DFT results

## individual hydrogen adatom on the surface of monolayer 1T-PtSe2
r2SCAN+rVV10 results
minimum adatom–Se distance at the TS of the lowest-barrier hop: 1.49 angstrom
height h at the TS of the most favorable hop, above the top atom of the clean surface: 0.91 angstrom
Bader charge at the saddle point for the most favorable hop: -0.05 e
unsigned Hirshfeld spin moment of the adatom in the transition state for the easiest hop: 0.03 μB